[r²SCAN] wurtzite indium(III) nitride, vanadium incorporated on the In sublattice: distance from the V atom to its nearest neighbour, N (charge +2) = 1.84 Å, displacement of the V atom from the lattice site (charge +2) = 0.01 Å